First-principles data

With HSE06-D3//r²SCAN+rVV10, we obtain for SiMe3(NMe2) adsorbed on α-cristobalite SiO2(101) with 4.9 OCH3 per nm² (coverage 0.61 per nm², reacted: split into SiC3H9 (on O) and C3H9N (with CH3 from the surface, unbound), 1 Si-N bond opened) (remark: not checked against measurements; other products may be lower) a reactive adsorption energy from the gas (negative if exothermic) of -1.73 eV. Calculations on an O interstitial neighboring Ti substituting for Hf (Oᵢ–Ti_Hf) in o-hafnium(IV) oxide (Pca2₁) (charge -1, spin 1/2, about C1 symmetry, nucleus: Hf with 7 O at 2.06 to 2.23 Å, 2.06 Å from the atom with the most spin) with DD-PBE0 on HSE06 geometries (remark: this charge is never the stable one; the electron may be partly the host's own; the isotropic part lacks core polarization) yield an A_iso(¹⁷⁷Hf) of -9.46 MHz and a ¹⁷⁷Hf dipolar HFC A_dip (A∥ = A_iso + 2A_dip) of -0.40 MHz.